Crystal	Space group	Case	Theory	Remark	Average electron effective mass [m_0]
Na2Sb2SeS3	Pm	-	r2SCAN meta-GGA	-	0.26
Be6SeS5	P31m	-	sX-LDA	-	0.51
CsC2N5	C2/c	-	DFT-LDA	doubtful	5.39
Li6NCl3	P-3m1	-	TASK	-	0.51
ordered BaSe0.25Te0.75	Cmmm	-	DFT-LDA	doubtful	0.38
Mo2SeTe3	P2/m	-	HSE06 hybrid DFT	-	0.53
B4TeSe3S4	P1	-	HSE06+D3	doubtful	1.70
In2Al2PSb3	Cm	-	GGA-PBEsol	doubtful: the gap is so narrow that the bands may be inverted	0.05
ScClI2	C2/m	-	BEEF-vdW	doubtful	1.63
In2S2Se	R-3m	freestanding sheet, N = 2 layers	DFT-LDA	doubtful: the cells may differ in a second way, such as a distortion that only some of them made, so their differences needn't come from the stated change	0.29
Ba2CdAsBi	Cmc21	-	TASK	-	0.20
Fe4TeSe3S4	Cm	-	mBEEF	-	1.57